{"compound": "URuSb", "space_group": "P-62m", "method": "r2SCAN", "N(E) within ~0.4 eV of EF [states/eV per atom]": 0.843, "near-EF spin polarization [%]": 69.59, "largest local magnetic moment (spin contribution) [μB]": 2.251}